Computed values

At the vdW-DF-cx level, ordered MgS0.25Se0.75 [Amm2] (+1.2% biaxial strain in the (001) plane) shows a directionally averaged hole effective mass (harmonic mean) of 0.633 m_0.